DD-r²SCAN predicts that a Fe substitutional on Al in rhombohedral lanthanum aluminate [R3̄c] (ground-state structure at each charge state q) (remark: rough, as the host's stress is far from linear; the spin is unsure; not checked against measurements) has a pressure coefficient of ε(+1/0) − EV of 42 meV/GPa and a pressure coefficient of EC − ε(+1/0) of -50 meV/GPa.

r²SCAN predicts that a pair made of a Hf substitutional on Si and a N substitutional on O in α-quartz silica [P3₂21] (ground-state structure at each charge state q) (remark: depends on the cell's size; its two charges lie on unlike sites or axes; not checked against measurements) has a pressure coefficient of ε(+2/+1) − EV of 70 meV/GPa and a pressure coefficient of EC − ε(+2/+1) of 23 meV/GPa.